We ran DFT (r2SCAN) on Y3Pd2Ga3Ge [P-62m] and found that its avg. Bader vol. (Y) is 15.4 Å^3, its avg. Bader vol. (Pd) is 25.3 Å^3, its avg. Bader vol. (Ga) is 20.3 Å^3 and its avg. Bader vol. (Ge) is 22.4 Å^3.
We ran DFT (r2SCAN) on Ni3B [I-4] and found that its avg. Bader vol. (Ni) is 9.6 Å^3 and its avg. Bader vol. (B) is 7.3 Å^3.
When TaNi6Cu [P-6m2] is calculated with DFT (r2SCAN), the avg. Bader vol. (Ta) is 12.4 Å^3, the avg. Bader vol. (Ni) is 11.3 Å^3 and the avg. Bader vol. (Cu) is 10.7 Å^3.
We ran DFT (r2SCAN) on Ni2MnSi [Fm-3m] and found that its avg. Bader vol. (Ni) is 11.6 Å^3, its avg. Bader vol. (Mn) is 9.7 Å^3 and its avg. Bader vol. (Si) is 12.6 Å^3.
We ran DFT (r2SCAN) on SrAuZnGe2 [I-4m2] and found that its avg. Bader vol. (Sr) is 18.7 Å^3, its avg. Bader vol. (Au) is 24.9 Å^3, its avg. Bader vol. (Zn) is 16.0 Å^3 and its avg. Bader vol. (Ge) is 22.0 Å^3.
We ran r2SCAN+rVV10 on NaTlCaBr4 [Imma] and found that its avg. Bader vol. (Na) is 10.5 Å^3, its avg. Bader vol. (Tl) is 33.0 Å^3, its avg. Bader vol. (Ca) is 13.9 Å^3 and its avg. Bader vol. (Br) is 43.3 Å^3.
We ran r2SCAN+U+rVV10 on CaAgCoCl5 [C2/c] and found that its avg. Bader vol. (Ag) is 22.9 Å^3, its avg. Bader vol. (Ca) is 13.3 Å^3, its avg. Bader vol. (Co) is 12.9 Å^3 and its avg. Bader vol. (Cl) is 31.3 Å^3.
We ran DFT (r2SCAN) on K2MoH7 [C2/c] and found that its avg. Bader vol. (K) is 19.4 Å^3, its avg. Bader vol. (Mo) is 12.8 Å^3 and its avg. Bader vol. (H) is 8.3 Å^3.
We ran DFT (r2SCAN) on La2Ni2Ge [Immm] and found that its avg. Bader vol. (La) is 21.9 Å^3, its avg. Bader vol. (Ni) is 17.1 Å^3 and its avg. Bader vol. (Ge) is 23.0 Å^3.
We ran DFT (r2SCAN) on Sc2Co3Ni [R-3m] and found that its avg. Bader vol. (Sc) is 10.7 Å^3, its avg. Bader vol. (Co) is 15.0 Å^3 and its avg. Bader vol. (Ni) is 15.6 Å^3.
When Tm2Au2In [P4/mbm] is calculated with DFT (r2SCAN), the avg. Bader vol. (Tm) is 15.4 Å^3, the avg. Bader vol. (Au) is 27.1 Å^3 and the avg. Bader vol. (In) is 26.8 Å^3.
When HfMn4Ge6 [Fmm2] is calculated with DFT (r2SCAN), the avg. Bader vol. (Hf) is 15.8 Å^3, the avg. Bader vol. (Mn) is 11.9 Å^3 and the avg. Bader vol. (Ge) is 18.5 Å^3.
When Ag2Bi2SeS3 [Imm2] is calculated with DFT (r2SCAN), the avg. Bader vol. (Ag) is 20.1 Å^3, the avg. Bader vol. (Bi) is 21.8 Å^3, the avg. Bader vol. (Se) is 27.0 Å^3 and the avg. Bader vol. (S) is 25.1 Å^3.
When Pd2Cu2Au3 [C2/m] is calculated with DFT (r2SCAN), the avg. Bader vol. (Pd) is 15.4 Å^3, the avg. Bader vol. (Cu) is 11.4 Å^3 and the avg. Bader vol. (Au) is 17.5 Å^3.
We ran r2SCAN+rVV10 on BaAg2SbSe4 [I222] and found that its avg. Bader vol. (Ag) is 22.6 Å^3, its avg. Bader vol. (Ba) is 27.7 Å^3, its avg. Bader vol. (Sb) is 23.5 Å^3 and its avg. Bader vol. (Se) is 32.2 Å^3.
When FrBa2Nb3O10 [P4/mmm] is calculated with DFT (r2SCAN), the avg. Bader vol. (Fr) is 37.6 Å^3, the avg. Bader vol. (Ba) is 20.9 Å^3, the avg. Bader vol. (Nb) is 9.5 Å^3 and the avg. Bader vol. (O) is 14.4 Å^3.
When HfPdGe [P-62m] is calculated with DFT (r2SCAN), the avg. Bader vol. (Hf) is 14.0 Å^3, the avg. Bader vol. (Pd) is 18.6 Å^3 and the avg. Bader vol. (Ge) is 18.0 Å^3.
When C15H13FN2S [P-1] is calculated with r2SCAN+rVV10, the avg. Bader vol. (C) is 10.2 Å^3, the avg. Bader vol. (H) is 6.5 Å^3, the avg. Bader vol. (N) is 13.1 Å^3, the avg. Bader vol. (S) is 25.3 Å^3 and the avg. Bader vol. (F) is 16.5 Å^3.
We ran DFT (r2SCAN) on HfRhPtAu [I-4m2] and found that its avg. Bader vol. (Hf) is 12.0 Å^3, its avg. Bader vol. (Rh) is 16.5 Å^3, its avg. Bader vol. (Pt) is 18.9 Å^3 and its avg. Bader vol. (Au) is 17.9 Å^3.
When Y5AgTe4 [I4/m] is calculated with r2SCAN+rVV10, the avg. Bader vol. (Ag) is 38.1 Å^3, the avg. Bader vol. (Y) is 17.2 Å^3 and the avg. Bader vol. (Te) is 40.2 Å^3.
When Zr3Zn2Ga [Cmmm] is calculated with DFT (r2SCAN), the avg. Bader vol. (Zr) is 16.7 Å^3, the avg. Bader vol. (Zn) is 19.3 Å^3 and the avg. Bader vol. (Ga) is 21.9 Å^3.
When In2Se3 [I41md] is calculated with r2SCAN+rVV10, the avg. Bader vol. (In) is 21.0 Å^3 and the avg. Bader vol. (Se) is 39.8 Å^3.
We ran DFT (r2SCAN) on BaCo4Sn12 [Im-3] and found that its avg. Bader vol. (Ba) is 25.8 Å^3, its avg. Bader vol. (Co) is 15.6 Å^3 and its avg. Bader vol. (Sn) is 26.0 Å^3.
When TlLu2F7 [Cmmm] is calculated with DFT (r2SCAN), the avg. Bader vol. (Tl) is 31.0 Å^3, the avg. Bader vol. (Lu) is 11.4 Å^3 and the avg. Bader vol. (F) is 15.5 Å^3.